r²SCAN predicts that TiCu3Zn4 (space group P4/mmm) has a Ti 3d partial density of states at the Fermi level per eV per Ti atom of 1.49, a Cu 3d partial density of states at the Fermi level per eV per Cu atom of 0.085 and a Zn 3d partial density of states at the Fermi level per eV per Zn atom of 0.012.
r²SCAN+U predicts that triclinic CoMn(PO4)2 (space group #1) has an effective mass m_n* for electrons 5° away from [101] of 3.3 m_0 and an effective mass m_n* for electrons 6° away from [10−1] of 4.5 m_0.
r²SCAN+U gives monoclinic NpNbO4 (space group #15) an enthalpy of formation of -3.3 eV per atom.
r²SCAN gives rhombohedral Li8PdO6 (space group #148) a volume of 8 A^3/atom.
r²SCAN predicts that BaIr2P2 (space group C2/c) has an electric field gradient V_zz at Ba of -3.77 ×10²¹ V/m², a (V_xx − V_yy)/V_zz at the Ba site of 0.83, a modulus of the barium nuclear quadrupole coupling e²Qq/h of 21.5 MHz, a highest-frequency Ba NQR line of 11.9 MHz, an electric field gradient V_zz at P of -3.23 ×10²¹ V/m² and a (V_xx − V_yy)/V_zz at the P site of 0.54.
r²SCAN+rVV10 predicts that monoclinic RbNbSBr4 (space group #5) has an energy separation between the two highest valence bands of 0.02 eV.
r²SCAN predicts that orthorhombic LaZr (space group #57) has a Zr–Zr nearest-neighbor distance of 3.14 angstrom and a La–Zr nearest-neighbor distance of 3.24 angstrom.
r²SCAN+rVV10 predicts that monoclinic YAtCl2 (space group #12) has an electron occupation of the 4d subshell per yttrium atom of 1.6, an electron occupation of the 6p subshell per astatine atom of 5.3, a barycentre of the filled part of the At 6p band referenced to the valence band edge E_v of -0.85 eV, an electron occupation of the 3p subshell per chlorine atom of 5.4 and a barycentre of the filled part of the Cl 3p band referenced to the valence band edge E_v of -2.84 eV.
r²SCAN+rVV10 gives monoclinic KLiTlBr3 (space group #11) an enthalpy of formation of -1.5 eV per atom.
r²SCAN+U+rVV10 shifted to the HSE06 gap gives VOBr (space group Pmmn) a RI (long-wavelength limit) of 2.07, an optical dielectric constant of 4.28, a refractive index at 589 nm of 2.14, a static electronic birefringence of 0.137, a birefringence at a wavelength of 589 nm of 0.149 and an Abbe coefficient of 18.
r²SCAN gives tetragonal ScHf3Ga12 (space group #99) a Ga–Ga nearest-neighbor distance of 2.78 angstrom, a Hf–Ga nearest-neighbor distance of 2.78 angstrom and a Sc–Ga nearest-neighbor distance of 2.78 angstrom.
r²SCAN+rVV10 gives rhombohedral GaPCl (space group #166) a m* of holes parallel to the (001) plane of 0.53 m_0 and a hole effective mass along [001] of 15 m_0.